| compound | case | functional | remark | initial-state part of the Cl 2p3/2 shift (relative to Cl bonded to Ta in gaseous TaCl5, 2.27 Å from its heavy neighbour) [eV] |
|---|---|---|---|---|
| Si(100)-p(2×2) (clean, buckled dimers) | Cl atom (bonded to Ta; Cl-Ta 2.25 Å; one of 2 alike) of intact adsorbed TaCl5, coverage 0.85 per nm² | r2SCAN ΔSCF on r2SCAN+rVV10 geometries | not checked against measurements; partly dissociated, with a bond stretched by over 18%; at best metastable, as a reacted form is lower | 0.54 |